{"compound": "NiFeSe4", "space_group": "C2/m", "system": "two-dimensional (2D) nanosheet, 1 layer", "method": "PBEsol+DMFT", "maximum dynamically screened moment of a d shell in the paramagnetic state [μB]": 1.411, "max. d-shell μ_inst [μB]": 2.062, "quasiparticle mass renormalisation": 2.675}
{"compound": "AuPd2Te6", "space_group": "P-31m", "method": "HSE06", "computed band gap [eV]": 0.0}
{"compound": "Y6Ge2SbSe3", "space_group": "P-1", "system": "neutral Sb-on-Se antisite defect (Sb_Se) (site 1 of 2), 36-atom cell, from the pure elements", "method": "r²SCAN", "defect formation energy [eV]": 1.8}
{"compound": "W2Se3Te", "space_group": "P-6m2", "system": "I replacing Se (I_Se) (site 3 of 3), 1 in 18", "method": "HSE06+D3(BJ)", "computed largest spacing between adjacent energy levels near the Fermi level [eV]": 0.648, "computed HOMO-LUMO gap [eV]": 0.000}
{"compound": "Rb2CdCl2Br2", "space_group": "I4/mmm", "method": "HSE06", "mean atomic volume [Å^3/atom]": 34}
{"compound": "CaSnO3", "space_group": "R-3", "system": "Mo substituting for Sn, 1 in 6", "method": "r²SCAN", "length of lattice vector a [Å]": 5.502, "c [Å]": 15.23, "⟨dNN⟩ (dopant site, 6-fold coordination) [Å]": 2.053, "volume change per atom [%]": -0.486}
{"compound": "GaZn3Sr4", "space_group": "Pmm2", "system": "neutral Sr vacancy (V_Sr) (next to 4 Ga and 3 Zn), 32-atom cell, from the pure elements", "method": "HSE06", "remark": "doubtful: it includes the strain energy of another functional's geometry", "defect formation energy [eV]": 1.8}
{"compound": "PtYSi", "space_group": "Pnma", "method": "optB88-vdW", "density of states within about 0.4 eV of the Fermi energy [states/eV per atom]": 0.411}
{"compound": "MnTe2", "space_group": "Cmcm", "system": "neutral Te-on-Mn antisite, 24-atom cell", "method": "PBEsol+DMFT", "maximum dynamically screened moment of a d shell in the paramagnetic state [μB]": 3.406, "max. d-shell μ_inst [μB]": 3.584}
{"compound": "Al3ZnPd4La2", "space_group": "C222", "method": "vdW-DF2", "density of states within about 0.4 eV of the Fermi energy [states/eV per atom]": 0.687}
{"compound": "Pt4Co", "space_group": "I4/m", "system": "(110) slab, 4.3 Å film", "method": "PBEsol+SOC", "density of states within about 0.2 eV of the Fermi energy [states/eV per atom]": 1.748, "largest on-site spin moment [μB]": 1.949, "magnitude of the largest atomic orbital magnetic moment [μB]": 0.096}
{"compound": "TiCu4ZnAl2", "space_group": "P4/mmm", "system": "neutral Cu vacancy, 32-atom cell, from the pure elements", "method": "r²SCAN", "defect formation energy [eV]": 0.8}